Computed values

Rb2LiVS4 (Fddd), Sn substituting for V, 1 in 4 by PBEsol → lattice constant a 5.805 Å, cell parameter along the b axis 13.04 Å, c 23.19 Å, avg. dopant–NN distance (4 neighbors) 2.392 Å, relative change in mean atomic volume 1.484 %
α-Bi, Ge$_{Bi}$ center, 1 in every 32 substituted by PBEsol (remark: doubtful) → density of states N(E) averaged over approximately E$_{F}$ ± 0.4 eV 0.318 states/eV per atom
In2GaAlAs4 (P-4m2), Sb substituting for As (next to 2 Ga and 2 In), 1 in 16 by HISS+SOC → calculated largest gap near E$_{F}$ 1.241 eV, calculated gap between the highest occupied and lowest unoccupied levels 1.241 eV
Y6GaSn2 (P-62m), (10-10) surface, 14.2 Å film by HSE06 → calculated bandgap energy 0.00 eV
monoclinic ordered Hg$_{0.125}$Zn$_{0.875}$Se$_{0.125}$Te$_{0.875}$ (#6), neutral Va$_{Zn}$ center (site 7 of 7), cell size N$_{atoms}$ = 32 by r2SCAN → mean radial displacement of the defect's first coordination shell (positive outward) -0.145 Å, max. displacement of host atoms 0.304 Å
tetragonal Al$_{3}$ZnPt$_{4}$ (100) (#139), 8.0 Å thick film by r²SCAN+SOC (remark: doubtful) → density of states N(E) averaged over approximately E$_{F}$ ± 0.2 eV 0.256 states/eV per atom
trigonal ordered Ga$_{0.5}$Al$_{0.5}$As$_{0.75}$Sb$_{0.25}$ (#156) by vdW-DF3-opt1 → calculated gap between the highest occupied and lowest unoccupied levels 0.000 eV
orthorhombic Al$_{2}$Ca$_{2}$O$_{5}$ (#46), Re$_{Al}$ center (4-fold site), 1 in every 8 substituted by r2SCAN → net spin magnetization integrated over the cell 2 μB
Tl2MgSiTe4 (I-42m, #121) by r2SCAN → m$_{e}$* 0.42 mₑ
Zr2InAl (I-4m2), Ti substituting for Zr (site 1 of 2), 1 in 18 by PET-OMat-S (machine-learned potential) → substitution energy E$_{sub}$ 0.27 eV
rhombohedral ZnCuNiSr (#160), Li$_{Zn}$ center, 1 in every 8 substituted by PBEsol → density of states N(E) averaged over approximately E$_{F}$ ± 0.4 eV 0.501 states/eV per atom
SnZrTeS$_{3}$, Bi$_{S}$ center (site 1 of 3) in a sheet, 1 in every 18 substituted by r2SCAN → lattice constant a 3.790 Å, cell parameter along the b axis 6.740 Å, geometric thickness (center to center of the outermost atoms) 4.348 Å, relative change in area per atom 3.589 %
tetragonal AlZn$_{3}$ (#139), In$_{Al}$ center, 1 in every 8 substituted by r²SCAN+D3(BJ) → substitution energy E$_{sub}$ 0.38 eV
Ga-III (110) (#139), 10.0 Å thick film by MVS (remark: doubtful: the run may have ended in a false, metastable or unconverged electronic or spin state) → WF 4.42 eV [experiment: Ga (phase not stated): work function 4.2 eV (polycrystal or average over low-index faces)]
trigonal MoZrS$_{4}$ (#164), neutral Va$_{S}$ center (site 3 of 4), relative to the pure elements, supercell of 48 atoms by HSE06 (remark: doubtful: it includes the strain energy of another functional's geometry) → formation energy 3.56 eV
monoclinic Al$_{4}$In$_{3}$AsSb$_{6}$ (#8), Sn$_{Al}$ center (site 3 of 4), 1 in every 12 substituted by vdW-DF3-opt1 → calculated gap between the highest occupied and lowest unoccupied levels 0.000 eV
ThBrCl (P21/m), Se substituting for Br, 1 in 8 by HSE06+D3(BJ) → substitution energy E$_{sub}$ 0.76 eV
tetragonal La$_{5}$CSe$_{4}$ (#79), P$_{Se}$ center, 1 in every 12 substituted by rev-vdW-DF2 → density of states N(E) averaged over approximately E$_{F}$ ± 0.4 eV 0.406 states/eV per atom
V12Al3Sn (Fm-3) by HSE06 → mean atomic volume 13.9 Å³/atom
tetragonal Sn$_{2}$PdRuTa$_{2}$ (#122) by r2SCAN → elastic tensor component C$_{33}$ 255.9 GPa, elastic tensor component C$_{44}$ 77.56 GPa, ν$_{H}$ 0.318, v$_{L}$ (polycrystal) 4.839 km/s, polycrystalline shear wave velocity 2.499 km/s, Debye temperature from elastic constants 308.2 K
monoclinic Cd$_{4}$BeTe$_{5}$ (#8), S$_{Te}$ center (next to 1 Be), 1 in every 15 substituted by BEEF-vdW (remark: doubtful: it includes the strain energy of another functional's geometry) → substitution energy E$_{sub}$ -0.56 eV
La2Pt4Ga3Al (P-4m2), neutral Pt-on-La antisite, 30-atom cell by PBEsol → density of states N(E) averaged over approximately E$_{F}$ ± 0.4 eV 0.584 states/eV per atom
Zr$_{3}$Fe$_{2}$Si$_{4}$, (010) surface slab, ~8 Å thick, indexed on the ordered crystal's axes, outermost Fe replaced by Cu by r2SCAN → density of states N(E) averaged over approximately E$_{F}$ ± 0.2 eV 0.460 states/eV per atom
trigonal ordered Sr$_{0.25}$Ca$_{0.75}$Cu (11$\bar{2}$0) (#156), 6.2 Å thick film by PBEsol → WF 3.18 eV